1. amorphous SiO2 with 4.1 OH per nm², band of the O-H stretch of hydrogen-bonded OH bonded to Si (the lower in wavenumber of 2 such; one mode per cell) at the reacting site after the step O-H* + O-Ru(C5H5)* → (O)2Ru* + CpH (earlier: RuCp2 binds at O-H and loses Cp as CpH), 1.5 nm² cell: r²SCAN+rVV10 (remark: not checked against measurements; one small patch, and a learned potential made the glass; the product may have lower forms) absolute IR intensity A per cell (E-field perpendicular to the surface) 0.8 km/mol